Computed values

1. Bi₆SeO₁₂ in R-3: r²SCAN shifted to the HSE06 gap ordinary refractive index at 589 nm 2.42, refractive index nc at 589 nm 2.60
2. TiIrZn2 in P21/m: r2SCAN heat of formation -0.50 eV/atom
3. Mg2PtNpO8 in Cmmm: r2SCAN per-atom electron population of the occupied Pt(5d) states 7.1, centroid of the occupied Pt 5d PDOS (EF = 0) -5.25 eV, per-atom electron population of the occupied Np(6d) states 1.6, centroid of the occupied Np 6d PDOS (EF = 0) -4.17 eV, per-atom electron population of the occupied Np(5f) states 3.6, centroid of the occupied Np 5f PDOS (EF = 0) -1.79 eV
4. LiTiTe2 in P-3m1: r2SCAN local magnetic moment on Ti 0.93 μB, local magnetic moment on Te -0.06 μB
5. Li₂SrGeO₂S₂ in C2: r2SCAN hole mass along an axis tilted 13° from [101] 4.0 m_e, hole mass along an axis tilted 8° from [10−1] 5.8 m_e, hole effective mass along the b axis 7.5 m_e
6. NASICON-type NaSn₂(PO₄)₃ in R-3: r2SCAN basal-plane hole effective mass 15 m_e, hole eff. mass (c direction) 9.7 m_e
7. Mg₂CrH₆ in Fm-3m: r2SCAN local magnetic moment on Cr 1.42 μB
8. GdCr2Si2 in I4/mmm: r2SCAN average Bader charge of Gd 1.53 e, average Bader charge of Cr 0.45 e, average Bader charge of Si -1.21 e
9. Hf₂Ni₂Cu₃ in C2/m: r2SCAN volume 14.0 Å^3/atom
10. Tl₂CaPaS₄ in P2/m: HSE06 calculated minimum direct band gap 0.96 eV
11. CaPuGe₂O₇ in C2: r²SCAN shifted to the HSE06 gap absorption threshold for vertical transitions at α = 1 μm⁻¹ 3.47 eV, calculated absorption onset energy minus bandgap 0.05 eV, absorption threshold for vertical transitions at α = 10 μm⁻¹ 5.60 eV, absorption coefficient at 589 nm from direct transitions 0.00 per μm, ideal solar cell efficiency for a 0.5 μm thick absorber with direct absorption only 0.9 %
12. CsAg₂HgF₈ in P-1: r2SCAN volume 17.7 Å^3/atom